Simulation summary

formula	symmetry	functional	result
KBi	P2$_{1}$2$_{1}$2$_{1}$, no. 19	r2SCAN+rVV10	atomic volume 40.3 A^3/atom
LaPd	Cmcm	PBEsol with the coupling to phonons	Sommerfeld coefficient 4.64 mJ/(mol K²)